Computed values

compound; system; functional; remark; result
pristine Ru(0001); "band of the C-C stretch of CH bonded to two C and two Ru (mixed with the bend of CH bonded to two C and Ru; the higher in wavenumber of 2 such; one mode per cell) at the reacting site after the step RuCp2 → C10H9Ru* + H* (RuCp2 dissociates at a C-H bond of a ring), cell area 1.0 nm²"; rev-vdW-DF2; "not checked against measurements; the product may have lower forms"; out-of-plane IR intensity per cell 0.0 km/mol
α-cristobalite SiO2(101) slab bearing 4.9 single silanols (≡Si-OH) per square nanometer of surface; band of the O-H stretch of hydrogen-bonded OH bonded to Si (one mode per cell) at the reacting site before the step O-Ru(C5H5)* + H2O → O-Ru(OH)* + CpH (earlier: RuCp2 binds at O-H and loses Cp as CpH), cell area 1.6 nm²; PBEsol; not checked against measurements; out-of-plane IR intensity per cell 30 km/mol
pristine Mo(110); "band of the up-and-down vibration of H bonded to three Mo (mixed with the in-plane vibration of H bonded to three Mo; the lower in wavenumber of 2 such; one mode per cell) at the reacting site before the step SiH2* → SiH* + H* (earlier: SiH4 dissociates at its bond to H, then the fragment gives H to the face), cell area 1.1 nm²"; rev-vdW-DF2; not checked against measurements; out-of-plane IR intensity per cell 0.0 km/mol
Cl/Si(001)-(2×1) (fully covered apart from the reacting sites); band of the Si-H stretch of SiH bonded to two Cl and Si (one mode per cell) at the reacting site after the step SiHCl3(g) → SiHCl2* + Cl* (at the two atoms of one dimer (bare Si and bare Si)), cell area 2.4 nm²; rev-vdW-DF2; "not checked against measurements; the product may have lower forms"; out-of-plane IR intensity per cell 0.1 km/mol
AlN(10-10) slab with a single H adsorbed on every top-layer N and a single NH2 on every top-layer Al; band of the Al-N stretch of NH bonded to Al and Hf (one mode per cell) at the reacting site after the step N-H* + Hf(NMe2)4 → N-Hf(NMe2)3* + HNMe2, cell area 0.9 nm²; r²SCAN+rVV10; "not checked against measurements; noisy force constants; the product may have lower forms"; out-of-plane IR intensity per cell 51 km/mol
InGaZnO4 (amorphous, surface OH: 6.9 nm⁻²); "band of the bend of OH bonded to Ga (mixed with the bend of OH bonded to two Zn; one mode per cell) at the reacting site before the step O-H* + O-SiH2(NEt2)* → (O)2SiH2* + HNEt2 (earlier: SiH2(NEt2)2 binds at O-H and loses NEt2 as HNEt2), cell area 1.2 nm²"; rev-vdW-DF2; "not checked against measurements; one small patch, and a learned potential made the glass"; out-of-plane IR intensity per cell 4.5 km/mol
NH2/NH-terminated β-Si3N4(0001) (6.0 NH2 nm⁻², 6.0 NH nm⁻²); band of the scissor of NH2 bonded to Si (2 modes per cell) at the reacting site after the step N-H* + Si(nPr)(OMe)3 → N-Si(nPr)(OMe)2* + MeOH, cell area 1.5 nm²; PBEsol; "not checked against measurements; the product may have lower forms; rough, from few k-points"; in-plane IR intensity per cell (x + y) 9.5 km/mol
aminated monoclinic-phase HfO2(001) surface with 3.8 nm⁻² bridging NH2 plus 3.8 nm⁻² bridging OH; band of the O-H stretch of hydrogen-bonded OH bonded to two Hf (3 modes per cell) at the reacting site before the step N-H* + MoO2Cl2 → N-MoO2Cl* + HCl, cell area 1.1 nm²; PBEsol; not checked against measurements; out-of-plane IR intensity per cell 3.7 km/mol
(0001)-oriented α-Al2O3 with a hydroxylated surface (15.3 bridging OH sites/nm²); band of the symmetric C-H stretch of CH3 bonded to Si (2 modes per cell) at the reacting site after the step O-H* + O-SiMe2(NMe2)* → (O)2SiMe2* + HNMe2 (earlier: SiMe2(NMe2)2 binds at O-H and loses NMe2 as HNMe2), cell area 1.4 nm²; rev-vdW-DF2; "not checked against measurements; the product may have lower forms"; out-of-plane IR intensity per cell 16 km/mol